- V4Ge2CN in #164: r2SCAN unscreened free-carrier plasma energy ħω_p 3.89 eV, smallest principal value of unscreened ħω_p 2.77 eV, energy of the lowest-lying plasmon 18.47 eV, −ε′/ε″ (633 nm) 0.14, solar absorptance αs (opaque) 42 %, visible light transmittance of a 10 nm film 28 %